According to PBEsol, CuAu3Sc4 [P4/mmm, #123] (+1.5% (001) biaxial strain) has an average volume per atom of 19 A^3/atom.
According to PBEsol, NbHfPbBaO6 [I-4m2, #119] has an average volume per atom of 14 A^3/atom.
At the PBEsol level, Pd3CaB [Pm-3m, #221] shows an average volume per atom of 15 A^3/atom.
According to PBEsol, BiSr4Br5 [C2/m, #12] has an average volume per atom of 38 A^3/atom.